Computed values

According to AM05, hexagonal Zr2CuP2 (P6_3/mmc) has a density of states within about 0.4 eV of the Fermi energy of 0.454 states/eV per atom.
At the HSE06@PBE level, an atomically thin sheet of ordered InSe0.5S0.5 (untwisted bilayer, S facing a hollow of the other layer) shows a theoretical band-gap energy of 1.88 eV.
At the DFT-LDA level, monoclinic IrSnSe (P2_1/c) (remark: doubtful: it includes the strain energy of another functional's geometry) shows a ΔEf of -0.36 eV atom⁻¹.
According to HSE06 hybrid DFT, orthorhombic Ti6NbMoCu4 (Pmmm) ((2,2) superlattice) (remark: doubtful: it includes the strain energy of another functional's geometry) has a ΔEf of -0.01 eV atom⁻¹.